DFT results

ordered Al₀.₇₅In₀.₂₅P₀.₇₅Sb₀.₂₅ (space group Pmm2) / GFN1-xTB (tight binding) / bulk modulus B 71 GPa
SrTlClBr₂ (space group P2₁/m) / PET-OMAD-S (machine-learned potential) / bulk modulus B 18 GPa
HfNi₄Au (space group F4̄3m) / HISS / bulk modulus B 211 GPa
SrGa₂O₄ (space group P2₁/m) / GGA-PBEsol / bulk modulus B 135 GPa